First-principles data

DFT-PBEsol gives K₂TeO₃ (potassium tellurite) (P-3, trigonal) (biaxially strained by -4.5% in the (0001) plane, cell otherwise fixed) a calculated Eg (direct) of 3.614 eV.
DFT-PBE gives cubic palladium diselenide (biaxially strained by +1.6% in the (111) plane) an electronic DOS in a window of about ±0.4 eV centered on the Fermi energy of 0.572 states/eV per atom, a strain-induced change in total energy of 3.119 meV/atom and an avg. in-plane stress (+ = tension) of 1.647 GPa.
PBE+D3(BJ) gives Pt3Se4Te2 (P-3m1) (+0.75% biaxial strain in the (0001) plane) a strain-induced change in total energy of 1.295 meV/atom and an avg. in-plane stress (+ = tension) of 1.300 GPa.
PW91 gives a sheet of MoTe2 a CBM depth below vacuum of 3.9 eV.
DFT-r2SCAN predicts that Sn₄GeSi₃ (R3m, rhombohedral) has an electronic DOS in a window of about ±0.2 eV centered on the Fermi energy of 0.154 states/eV per atom.
SevenNet-0 (machine-learned potential) gives Ce₂InO₂ (I4/mmm, tetragonal) a Hill-averaged shear modulus GH of 36.50 GPa, an E_Hill of 93.79 GPa, an elastic stiffness c11 of 120.3 GPa, an elastic stiffness c12 of 54.16 GPa, an elastic stiffness c13 of 49.22 GPa and an elastic stiffness c33 of 108.9 GPa.
WC gives LuCoMnO₄ (R3m, rhombohedral) (biaxially strained by -4.5% in the (0001) plane, cell otherwise fixed) a calculated VBM–CBM gap of 0.0 eV.
DFT (LDA) gives W₃SnS₆Se₂ (Pm, monoclinic) an electronic DOS in a window of about ±0.4 eV centered on the Fermi energy of 0.199 states/eV per atom.
DFT-r2SCAN gives Cd₃ZnS₃Se (P3m1, trigonal) (remark: doubtful: it includes the strain energy of another functional's geometry) a formation energy of -0.8 eV per atom.
GLLB-SC gives In₃Al₂GaP₃As₃ (Cm, monoclinic) ([001] axis strained uniaxially by -1%) an electron effective mass m* of 0.11 m₀.
rev-vdW-DF2 gives GeBi₂Sb₂Te₇ (P-3m1, trigonal) (biaxially strained by -3.6% in the (0001) plane) a calculated VBM–CBM gap of 0.0 eV.
DFT-PBE gives B2S2Te (I41md) a static dielectric constant κ of 9.
DFT (LDA) gives Ge₃Sn₃N₈ (Pm, monoclinic) a formation energy of -0.1 eV per atom.
DFT-PBEsol gives a nanosheet of In₈Te₂Se₅S a CBM depth below vacuum of 4.3 eV.
MACE-MPA-0 (machine-learned potential) gives RuNbO₄ (Cmmm, orthorhombic) a Hill-averaged shear modulus GH of 58.85 GPa and an E_Hill of 161.0 GPa.
PBE+D3(BJ) gives MoCrS₄ (P-6m2, hexagonal) (biaxially strained by +2.4% in the (0001) plane) a calculated VBM–CBM gap of 0.0 eV.